Task: estimate the r2SCAN result for neutral Cuᵢ in CdZn₅S₅Se [No. 146] (24 atoms per supercell).
Answer: maximum atomic displacement in the host lattice 0.158 angstrom